With optB88-vdW//rev-vdW-DF2, we obtain for the surface step Si2H6* + F* → SiH3SiH2* + HF* on an Mo(110) slab carrying 7.1 preadsorbed F atoms per nm² (1.12 nm² cell) (remark: the same calculation in rev-vdW-DF2 missed its lab check on clean surfaces' barriers; the layer rearranges into a higher form than its reference, and a lower one may exist; an adsorbed state may be short-lived; an adsorbate has partly split) a reverse activation barrier from the separately adsorbed products of 1.55 eV.